PBEsol predicts that the band of the umbrella of CH3 bonded to C (mixed with the wag of CH2 bonded to C and N; 2 modes per cell) at the reacting site after the step O-H* + SiMe3(NEt2) → O-SiMe2(NEt2)* + CH4 on hydroxylated (101) face of α-cristobalite SiO2 with 4.9 OH nm⁻² present as single silanols (1.6 nm² cell) (remark: such values missed their lab check in r2SCAN+rVV10; the product may have lower forms) has an intensity-weighted ⟨ν̃_harm⟩ of 1341 1/cm.